Formula  System  Theory  Remark  Result
near-interface H interstitial in the h-BN/ML WSe2 heterostructure  3.3 Å into the h-BN from interface 2, bonded to 1 N at charge +1, bonded to 2 B at charge -1  HSE06+D3(BJ)  one site in one model  net spin moment (charge state -1) 0.00 μB; length of the H atom's shortest bond, to B (charge state -1) 1.353 Å; intrinsic atomic orbital (IAO) charge of the H atom (charge state -1) -0.04 e
bare Ge(100), with buckled dimers (p(2×2))  N atom (in H3N2; bonded to 2 H and N, and to Ge of the surface) of the adsorbed product of the step N2H4 → NHNH2* + H* (N2H4 dissociates at a bond to H), coverage 0.78 per nm²  HSE06 ΔSCF on r2SCAN+rVV10 geometries  the product may have lower forms  core-level N 1s binding energy (from the vacuum level of the adsorbate-free surface, calibrated to one measured line) 406.06 eV
α-cristobalite SiO2(101) with single silanols (one OH per surface Si) at 4.9 per nm²  reaction O-GaMe2* + O3 → O-GaMe(OOOMe)* (oxidant's insertion; following O-H* + GaMe3 → O-GaMe2* + CH4; the grafted Ga is bonded to one O and one OH of the surface), 1.63 nm² supercell  r2SCAN+rVV10  -  zero-point correction to the reaction energy (from the separated reactants to the product) 0.16 eV
antiferrodistortive SrTiO3  point defect Cr_Ti, charge -1, spin 3/2, about C1 symmetry, nucleus: Cr with 6 O at 1.97 to 1.99 Å, part of the defect and with the most spin  DD-PBE0 on HSE06 geometries  transition-metal guests' couplings missed their lab check; some of the distortion may be the host's own; its structure isn't quite that of the measured centre; the orbital term is left out, and may be large  isotropic ⁵³Cr hyperfine coupling a 29.4 MHz; axial ⁵³Cr hyperfine coupling b (A∥ = a + 2b) -0.04 MHz